First-principles data

r2SCAN+D4 predicts that bismuth scandium telluride (BiScTe3) (space group R3m) has a formation energy of -0.83 eV/atom.
r2SCAN meta-GGA gives La2CCl (space group R-3m) a formation energy of -1.26 eV/atom.
r2SCAN+U predicts that calcium nickel oxide (Ca2Ni3O8) (space group C2/m) has a formation energy of -1.59 eV/atom.
r2SCAN meta-GGA predicts that intermetallic Y12Ni6Pb (space group Im-3) has a formation energy of -0.37 eV/atom.
r2SCAN+rVV10 gives La3SnSi (space group Cmcm) a formation energy of -0.75 eV/atom.
r2SCAN meta-GGA predicts that LaFe2Al2B (space group P4/mmm) has a formation energy of -0.29 eV/atom.
r2SCAN+U predicts that VCaSi2O6 (space group C2/c) has a formation energy of -3.07 eV/atom.
r2SCAN meta-GGA gives intermetallic ScZr (space group P-6m2) a formation energy of 0.03 eV/atom.
r2SCAN meta-GGA predicts that copper nickel scandium oxide (Cu3Ni4ScO12) (space group Im-3) has a formation energy of -1.23 eV/atom.
r2SCAN+rVV10 gives lithium beryllium arsenide (LiBeAs) (space group P4/nmm) a formation energy of -0.58 eV/atom.
r2SCAN+rVV10 predicts that InSb2Se3 (space group P-1) has a formation energy of -0.33 eV/atom.
r2SCAN+rVV10 gives NaC2H3N4·2H2O (space group Pnma) a formation energy of -0.51 eV/atom.